orthorhombic MgZnO2 (Pmc2₁) doped with Sb at 3.12% of the Mg sites, i.e. 6.6×10²⁰ Sb per cm³, atomically ordered alloy, neutral dopants on a regular lattice, r2SCAN cell of the dopant-free crystal, SOC off / r2SCAN (remark: the same calculation in HSE06 missed its lab check) / Fermi level with the valence band maximum set to zero 3.407 eV / optical band gap widening 0.756 eV / optical m* for n-type carriers 0.514 m0 / bare plasma energy 1.33 eV